Computed values

Within r²SCAN, SrBiO3 (R-3c) is found to have a CIELAB lightness L* of 36, a CIELAB a* of -7, a CIELAB b* (+ yellow, − blue) of -18 and a CIELAB chroma C* of 19.
Sc₃Zn₂Al (P4/mmm) was studied in r²SCAN, where its CIELAB lightness L* equals 78, its CIELAB a* equals 1, its CIELAB b* (+ yellow, − blue) equals 3 and its CIELAB chroma C* equals 4.
CuInSe2 (P-4m2) was studied in r2SCAN+rVV10, where its CIELAB lightness L* equals 59, its CIELAB a* equals 2, its CIELAB b* (+ yellow, − blue) equals 2 and its CIELAB chroma C* equals 3.
Y₄IrAl (F-43m) was studied in r²SCAN, where its CIELAB lightness L* equals 77, its CIELAB a* equals -3, its CIELAB b* (+ yellow, − blue) equals -4 and its CIELAB chroma C* equals 5.
TaW₄Mo₃ (Pmmm) was studied in r²SCAN, where its CIELAB lightness L* equals 80, its CIELAB a* equals 2, its CIELAB b* (+ yellow, − blue) equals 1 and its CIELAB chroma C* equals 2.
Sr₂Pd₆SiB (R-3m) was studied in r²SCAN, where its CIELAB lightness L* equals 78, its CIELAB a* equals -4, its CIELAB b* (+ yellow, − blue) equals 6 and its CIELAB chroma C* equals 7.
Within r²SCAN, BaCu₈Zn₄ (I4/mmm) is found to have a CIELAB lightness L* of 86, a CIELAB a* of 4, a CIELAB b* (+ yellow, − blue) of 8 and a CIELAB chroma C* of 9.
CaYAuSe₃ (P2₁/m) was studied in r²SCAN, where its CIELAB lightness L* equals 60, its CIELAB a* equals 0.00, its CIELAB b* (+ yellow, − blue) equals -5 and its CIELAB chroma C* equals 5.